According to r²SCAN, the titanium platinum silicide TiPtSi (Pnma) has a volume of 15 Å³/atom.
At the r²SCAN with HSE06 band edges level, an O-site vacancy (V_O) in alumotantite (aluminum tantalate) (Wyckoff position 8d at (0.23, 0.19, 0.08)) (remark: further charges may be stable) shows a zero phonon line (hole capture at charge +1) of 3.78 eV, a relaxation energy (hole capture at charge +1) of 1.16 eV, a mean phonon energy (hole capture at charge +1) of 63 meV, a lower bound on the Huang Rhys factor (hole capture at charge +1) of 18.5, a classical barrier to nonradiative capture (hole capture at charge +1) of 1.46 eV and an emission peak if radiative (hole capture at charge +1) of 2.61 eV.
At the r²SCAN level, a Sc₃SeS₂(011) slab (Immm) (terminated by half a layer of Se, with Sc beneath) shows a tensile surface stress averaged over directions of 1.5 N/m.
At the r²SCAN level, the (001) surface of strontium erbium oxide SrEr₂O₄ (Pnma) (O-terminated, with O and Sr beneath, from the bulk band edges) (remark: 4f levels left out) shows an ionization energy of 5.6 eV.
At the r²SCAN+rVV10 level, the (110) surface of rock-salt LaSb (Fm-3m) (ending in half a plane of LaSb over LaSb) shows a surface energy of 1.0 J/m2.
According to r²SCAN, the (111) surface of Pd16S7 (I-43m) (ending in S over 3 Pd) has a work function of 5.4 eV.
According to r²SCAN with HSE06 band edges, Tl on Pb's site in Pb3GeO5 (P21) (site 2a at 0.01 0 0.02) has a transition level above valence band (0/-1) of 0.96 eV and a transition level below conduction band (0/-1) of 2.34 eV.
At the HSE level, Fe incorporated on the Ti sublattice (Fe_Ti) in tetragonal STO (I4/mcm) (remark: sensitive to the host's soft mode; the perfect host can distort, which the reference lacks) shows a metastable transition level above valence band (+1/0) of 0.88 eV, a metastable transition level below conduction band (+1/0) of 2.51 eV, a metastable transition level above valence band (0/-1) of 0.82 eV and a metastable transition level below conduction band (0/-1) of 2.56 eV.
According to r²SCAN+rVV10, the (40-1) surface of tantalum rhodium sulfide Ta₂RhS₆ (C2/m) (S-terminated, with S, Ta, S and Rh beneath) has an outer atoms move out from slab middle (S) of -0.71 Å.
At the r²SCAN+rVV10 with HSE06 band edges level, a Te-site vacancy (V_Te) in InSiTe₃ (C2/m) (4i, frac. coords. 0.25 0 0.26, growth conditions minimizing the defect's E_form) shows a formation energy with Fermi level in mid gap of 1.40 eV.
According to PBE0, the Na–O complex (Na_Ca–O_F) in fluorite calcium fluoride has a binding energy (positive if they attract) (Na_Ca(-1) + O_F(0) → Na_Ca–O_F(-1)) of 0.11 eV and a binding energy (positive if they attract) (Na_Ca(-1) + O_F(-1) → Na_Ca–O_F(-2)) of -0.95 eV.
According to HSE, Se on Ga's site in β-Ga2Se3 (Cc) (site 4a at 0.03 0.25 0.5) (remark: further charges may be stable) has a transition level above valence band (+3/+1) of 0.37 eV, a transition level below conduction band (+3/+1) of 1.74 eV, a transition level above valence band (+1/0) of 0.49 eV, a transition level below conduction band (+1/0) of 1.62 eV, a transition level above valence band (0/-1) of 0.65 eV and a transition level below conduction band (0/-1) of 1.46 eV.
According to r²SCAN+rVV10, the (010) surface of gold fluoride Au₃F₈ (P2₁/c) (F-terminated, with Au beneath) has a tensile surface stress averaged over directions of 0.0 N/m.
According to r²SCAN, the (001) surface of WFeB (Pnma) (ending in Fe over B) has a work function of 4.3 eV.
According to r²SCAN, the (010) surface of LaNi4Sn (Cmmm) (ending in Ni over 2 Ni and, on the other side, ending in LaSn over Ni) has a mean surface energy of 1.34 J/m² and a mean tensile surface stress averaged over directions of 1.5 N/m.
At the r²SCAN+U level, a random solid solution of LaVₓCr₁₋ₓO₃ (x = 0.75) (Pnma) shows a mean nearest neighbour distances (V–O) of 2.01 Å and a mean nearest neighbour distances (Cr–O) of 1.99 Å.
According to r²SCAN, a dilute Zn solute in Nb5Te4 (I4/m) (remark: it replaces Te) has a heat of solution at saturation of 0.80 eV and a change of volume of -6.7 Å³ per solute atom.
According to r²SCAN+rVV10 with HSE06 band edges, interstitial H in Hg2P2Se6 (C2/c) has a transition level above valence band (+1/-1) of 1.28 eV and a transition level below conduction band (+1/-1) of 0.61 eV.
At the r²SCAN with HSE06 band edges level, Al incorporated on the Ti sublattice (Al_Ti) in silver titanium oxide Ag₂Ti₄O₉ (C2/m) (Wyck. 4i, x/a = 0.3, y/b = 0, z/c = 0.61) (remark: further charges may be stable) shows a transition level above valence band (0/-1) of 0.78 eV and a transition level below conduction band (0/-1) of 2.39 eV.
According to r²SCAN, an α-lanthanum(10-10) slab (terminated by half a layer of La, with La beneath) has an outer atoms move out from slab middle (La) of -0.45 Å.
According to r²SCAN+rVV10 with HSE06 band edges, In incorporated on the Sn sublattice (In_Sn) in zirconium tin selenide Zr₃Sn₂Se₈ (C2/m) (at the allowed chemical potentials that minimize its formation energy) (remark: further charges may be stable) has a formation energy with Fermi level at valence band top (charge +3) of 0.68 eV, a formation energy with Fermi level at valence band top (charge +2) of 0.36 eV, a formation energy with Fermi level at valence band top (charge +1) of 0.00 eV, a formation energy with Fermi level at valence band top (charge 0) of 0.46 eV and a formation energy with Fermi level at valence band top (charge -1) of 0.85 eV.
According to r²SCAN+rVV10 with HSE06 band edges, Al incorporated on the Sn sublattice (Al_Sn) in Ba₃SnTeS₄ (Cmcm) (remark: further charges may be stable) has an emission width at 300 K (electron capture at charge 0) of 0.39 eV.
At the HSE level, Li vacancy in Cs2LiScCl6 (R-3m) (remark: further charges may be stable) shows a transition level above valence band (0/-1) of 0.63 eV and a transition level below conduction band (0/-1) of 4.78 eV.
According to HSE, Si on C's site next to interstitial F in 4H-SiC (P63mc) has a metastable transition level above valence band (+3/+2) of 1.02 eV, a metastable transition level below conduction band (+3/+2) of 2.12 eV, a metastable transition level above valence band (+2/+1) of 0.19 eV, a metastable transition level below conduction band (+2/+1) of 2.95 eV, a metastable transition level above valence band (+1/0) of 1.90 eV and a metastable transition level below conduction band (+1/0) of 1.24 eV.
At the r²SCAN level, the (001) surface of Sr-Au-In compound SrAuIn (Pnma) (In-terminated, with Au beneath) shows a surface energy of 0.8 J/m2.
According to r²SCAN with HSE06 band edges, C incorporated on the O sublattice (C_O) in silver tantalate (R-3c) (remark: further charges may be stable) has a transition level above valence band (+4/-2) of 2.44 eV and a transition level below conduction band (+4/-2) of 0.93 eV.
According to r²SCAN, Al in dilute solid solution in molybdenum gallium carbide Mo₂Ga₂C (P6₃/mmc) (remark: it replaces Ga; with a chemical potential of -0.18 eV for the replaced atom) has a heat of solution from its element of -0.15 eV.
At the r²SCAN with HSE06 band edges level, a Zn-site vacancy (V_Zn) in ordered Mg₀.₇₅Zn₀.₂₅O (Cm) (at the allowed chemical potentials that minimize its formation energy) shows a formation energy with Fermi level in mid gap of 3.46 eV.
At the r²SCAN with HSE06 band edges level, a Fe-site vacancy (V_Fe) in marcasite iron ditelluride (Pnnm) (remark: further charges may be stable) shows a unpaired electrons (charge 0) of 2, a unpaired electrons (charge -1) of 1 and a unpaired electrons (charge -2) of 0.00.
At the r²SCAN level, an excess electron self-trapped as a small polaron in Bi₆Ti₃TeO₁₈ (P1) shows a trapping energy of 0.41 eV, a level below conduction band of 1.48 eV, a distortion energy of 1.07 eV and a hopping barrier of 0.41 eV.
According to r²SCAN, the (101) surface of magnesium platinum phosphide MgPt₅P (P4/mmm) (terminated by half a layer of Pt, with Pt and Pt beneath) has a surface energy of 2.0 J/m2.
According to r²SCAN, dilute B incorporated on the Ge sublattice (B_Ge) in thorium rhodium germanide ThRh₂Ge₂ (I4/mmm) (remark: with a chemical potential of -0.73 eV for the replaced atom) has a heat of solution from its element of 0.15 eV.